r2SCAN gives tetragonal Ir₂La₅Sn [I4/mcm, No. 140] a free-carrier plasma frequency of 2.26 eV, a square root of the mean-square Fermi velocity of 2.50 ×10⁵ m/s, a ρλ of 26.9 ×10⁻¹⁶ Ω m², a lowest free-carrier plasma energy of 1.51 eV, a largest principal value of ω_p of 2.55 eV and a ρ × λ (best axis) of 21.8 ×10⁻¹⁶ Ω m².
r2SCAN predicts that triclinic CuPdSe₂ [P1̄, No. 2] has a free-carrier plasma frequency of 1.91 eV, a square root of the mean-square Fermi velocity of 2.58 ×10⁵ m/s, a ρλ of 38.0 ×10⁻¹⁶ Ω m², a lowest free-carrier plasma energy of 1.22 eV, a largest principal value of ω_p of 2.36 eV and a ρ × λ (best axis) of 27.7 ×10⁻¹⁶ Ω m².
r2SCAN gives Chevrel-phase BaMo₆S₈ a free-carrier plasma frequency of 0.65 eV, a square root of the mean-square Fermi velocity of 1.35 ×10⁵ m/s, a ρλ of 174 ×10⁻¹⁶ Ω m², a lowest free-carrier plasma energy of 0.61 eV, a largest principal value of ω_p of 0.71 eV and a ρ × λ (best axis) of 154 ×10⁻¹⁶ Ω m².
r2SCAN predicts that orthorhombic AuIn₂Na [Cmcm, No. 63] has a free-carrier plasma frequency of 4.90 eV, a square root of the mean-square Fermi velocity of 8.14 ×10⁵ m/s, a ρλ of 18.0 ×10⁻¹⁶ Ω m², a lowest free-carrier plasma energy of 3.73 eV, a largest principal value of ω_p of 5.42 eV and a ρ × λ (best axis) of 15.2 ×10⁻¹⁶ Ω m².